Simulation summary

zinc-blende-type GaN alloyed with Lu at a cation fraction of 41.7%, 0 GPa, Ga28Lu20N48 quasirandom supercell, single configuration by r²SCAN+rVV10 → mean atomic charge of Ga from Bader analysis 1.60 e, mean atomic charge of Lu from Bader analysis 1.92 e, mean atomic charge of N from Bader analysis -1.73 e
wurtzite GaN with Zn on 16.7% of the cation sites and Zr on 16.7% of the cation sites, stress-free, one quasi-random Ga32Zn8Zr8N48 cell by r²SCAN+rVV10 → mean atomic charge of Ga from Bader analysis 1.65 e, mean atomic charge of Zn from Bader analysis 1.10 e, mean atomic charge of Zr from Bader analysis 2.30 e, mean atomic charge of N from Bader analysis -1.67 e
vacancy-compensated Si-doped zinc-blende GaN (Si on 18.8% and vacancies on 6.25% of cation sites), 0 GPa, Ga36Si9N48 quasirandom supercell, single configuration by r²SCAN+rVV10 → mean atomic charge of Ga from Bader analysis 1.66 e, mean atomic charge of Si from Bader analysis 3.15 e, mean atomic charge of N from Bader analysis -1.84 e
layered hexagonal Ga0.75Sc0.25N alloyed with La (4.17% of the cation sublattice), flat layers imposed, 0 GPa, Ga34Sc12La2N48 quasirandom supercell, single configuration by r²SCAN+rVV10 → mean atomic charge of Ga from Bader analysis 1.66 e, mean atomic charge of Sc from Bader analysis 1.90 e, mean atomic charge of La from Bader analysis 1.82 e, mean atomic charge of N from Bader analysis -1.73 e
wurtzite GaN with Sc on 16.7% of the cation sites, with the dopants filling whole columns along c, stress-free, Ga40Sc8N48 cell by r²SCAN+rVV10 → mean atomic charge of Ga from Bader analysis 1.66 e, mean atomic charge of Sc from Bader analysis 1.90 e, mean atomic charge of N from Bader analysis -1.70 e
layered hexagonal GaN alloyed with Yb (16.7% of the cation sublattice), flat layers imposed, 0 GPa, Ga40Yb8N48 quasirandom supercell, single configuration by r²SCAN+rVV10 → mean atomic charge of Ga from Bader analysis 1.67 e, mean atomic charge of Yb from Bader analysis 1.95 e, mean atomic charge of N from Bader analysis -1.72 e
planar-constrained hexagonal h-GaN with 12.5% of the cations replaced by Zn and 12.5% by Si, 0 GPa, Ga36Zn6Si6N48 quasirandom supercell, single configuration by r²SCAN+rVV10 → mean atomic charge of Ga from Bader analysis 1.70 e, mean atomic charge of Si from Bader analysis 3.12 e, mean atomic charge of Zn from Bader analysis 1.15 e, mean atomic charge of N from Bader analysis -1.81 e
planar-constrained hexagonal h-GaN with 8.33% of the cations replaced by Zn and 4.17% by Ta, 0 GPa, Ga42Zn4Ta2N48 quasirandom supercell, single configuration by r²SCAN+rVV10 → mean atomic charge of Ga from Bader analysis 1.70 e, mean atomic charge of Zn from Bader analysis 1.15 e, mean atomic charge of Ta from Bader analysis 2.55 e, mean atomic charge of N from Bader analysis -1.69 e
magnesium- and zirconium-codoped wurtzite GaN, with 25% and 25% of cation sites occupied, respectively, 0 GPa, Ga24Mg12Zr12N48 quasirandom supercell, single configuration by r²SCAN+rVV10 → mean atomic charge of Ga from Bader analysis 1.63 e, mean atomic charge of Mg from Bader analysis 1.70 e, mean atomic charge of Zr from Bader analysis 2.29 e, mean atomic charge of N from Bader analysis -1.81 e
Be-substituted wurtzite GaN, 12.5% on cation sites, with 4.17% of N sites vacant to compensate, 0 GPa, Ga42Be6N46 quasirandom supercell, single configuration by r²SCAN+rVV10 → mean atomic charge of Ga from Bader analysis 1.65 e, mean atomic charge of Be from Bader analysis 1.72 e, mean atomic charge of N from Bader analysis -1.74 e
layered hexagonal Ga0.75Sc0.25N alloyed with In (2.08% of the cation sublattice), flat layers imposed, 0 GPa, Ga35Sc12InN48 quasirandom supercell, single configuration by r²SCAN+rVV10 → mean atomic charge of Ga from Bader analysis 1.68 e, mean atomic charge of Sc from Bader analysis 1.90 e, mean atomic charge of In from Bader analysis 1.62 e, mean atomic charge of N from Bader analysis -1.73 e
w-GaN:Sc with Sc at 41.7% of cation sites, (0001) film, +1% biaxial strain, one Ga28Sc20N48 SQS by r²SCAN+rVV10 → mean atomic charge of Ga from Bader analysis 1.63 e, mean atomic charge of Sc from Bader analysis 1.89 e, mean atomic charge of N from Bader analysis -1.74 e
Ga-doped monoclinic ZrO2 (P21/c) with Ga on 6.25% of cation sites and charge-compensating vacancies on 1.56% of O sites, ε_xx = ε_yy = +2% referred to the polar phase's (111) plane, this phase's own lowest-energy orientation, one SQS realization, Zr30Ga2O63 by r²SCAN+rVV10 → mean atomic charge of Ga from Bader analysis 1.99 e, mean atomic charge of Zr from Bader analysis 2.68 e, mean atomic charge of O from Bader analysis -1.34 e
magnesium- and titanium-codoped wurtzite GaN, with 12.5% and 12.5% of cation sites occupied, respectively, 0 GPa, Ga36Mg6Ti6N48 quasirandom supercell, single configuration by r²SCAN+rVV10 → mean atomic charge of Ga from Bader analysis 1.66 e, mean atomic charge of Ti from Bader analysis 2.04 e, mean atomic charge of Mg from Bader analysis 1.70 e, mean atomic charge of N from Bader analysis -1.71 e
wurtzite GaN with Zr on 6.25% of the cation sites and compensating vacancies on 2.08% of the cation sites, stress-free, one quasi-random Ga44Zr3N48 cell by r²SCAN+rVV10 → mean atomic charge of Ga from Bader analysis 1.66 e, mean atomic charge of Zr from Bader analysis 2.32 e, mean atomic charge of N from Bader analysis -1.67 e
zinc-blende-type GaN alloyed with Sb at a cation fraction of 4.17%, 0 GPa, Ga46Sb2N48 quasirandom supercell, single configuration by r²SCAN+rVV10 → mean atomic charge of Ga from Bader analysis 1.65 e, mean atomic charge of Sb from Bader analysis 1.58 e, mean atomic charge of N from Bader analysis -1.64 e